Crystal  Symmetry  Method  Density of states N(E) averaged over approximately EF ± 0.2 eV [states/eV per atom]
tetragonal Au1 Mg3 Rh4  P4/mmm, #123  BEEF-vdW  1.080